Simulation summary

| formula | space group | system | functional | remark | result |
|---|---|---|---|---|---|
| Pd2AgSb | Fm-3m | (110) surface, 9.1 Å film | r2SCAN+SOC | doubtful | density of states within about 0.2 eV of the Fermi level 0.461 states/eV per atom |
| tetragonal RuCs2Cl2Br4 | I4/mmm | neutral antisite chlorine on the bromine sublattice, 36-atom supercell | DFT (LDA) | - | calculated widest gap near the Fermi level 0.939 eV; calculated gap between filled and empty levels 0.000 eV |
| rhombohedral TlTbSe2 | R-3m | - | PBEsol+U | - | net magnetic moment 1.49 μB/atom |
| orthorhombic GaAl3Ge2O10 | Pnn2 | - | OFR2 | doubtful: it includes the strain energy of another functional's geometry | energy of mixing from Ga2GeO5 and Al2GeO5 in the Pnnm structure 1.149 meV/atom |